Computed values

PET-OMat-S (machine-learned potential) predicts that Pb<sub>2</sub>Sn<sub>2</sub>S<sub>3</sub>Te in Pmm2, orthorhombic (-2.4% uniaxial deformation along [100]) has an elastic strain energy of 2.095 meV/atom and a uniaxial stress (+ tensile, − compressive) of -0.990 GPa.

MACE-MPA-0 (machine-learned potential) gives Ta<sub>4</sub>AlW<sub>5</sub> in P4/mmm, tetragonal (biaxially strained by -2.4% in the (100) plane) an elastic strain energy of 26.64 meV/atom and a direction-averaged in-plane stress σ<sub>ip</sub> (positive for tension) of -10.93 GPa.

PET-OMAD-S (machine-learned potential) predicts that alpha-cristobalite GeO2 in P41212 (-1% uniaxial strain along [100]) has an elastic strain energy of 0.186 meV/atom and a uniaxial stress (+ tensile, − compressive) of -0.407 GPa.

PBEsol predicts that Si2CO6 in C2 (+1.5% biaxial strain in the (001) plane) has an elastic strain energy of 1.834 meV/atom and a direction-averaged in-plane stress σ<sub>ip</sub> (positive for tension) of 2.283 GPa.

PET-OMat-S+D3(BJ) (machine-learned potential) predicts that Hg3ZnS2Se2 in Cmm2 (-2% uniaxial strain along [100]) has an elastic strain energy of 1.496 meV/atom and a uniaxial stress (+ tensile, − compressive) of -0.891 GPa.

PBEsol gives rutile tin(IV) oxide (+0.75% [110]/[001] shear strain) an elastic strain energy of 0.052 meV/atom and a tangential stress of 0.684 GPa.

r²SCAN predicts that In5Ga3P4As4 in Cm (+1.5% biaxial strain in the (010) plane) has an elastic strain energy of 4.789 meV/atom and a direction-averaged in-plane stress σ<sub>ip</sub> (positive for tension) of 2.076 GPa.

r²SCAN predicts that In<sub>5</sub>N<sub>2</sub>As<sub>2</sub>Sb in R3m, rhombohedral (ε = +2% along [0001], all other strain components zero) has an elastic strain energy of 3.903 meV/atom and a uniaxial stress (+ tensile, − compressive) of 2.712 GPa.